With DFT (r2SCAN), we obtain for trigonal AuCu7Pt4 [P-3m1, No. 164] a states at the Fermi level of 0.35 per eV per atom.
Calculations on rhombohedral CoMo3Zr2 [R-3m, No. 166] with DFT (r2SCAN) yield a states at the Fermi level of 0.80 per eV per atom.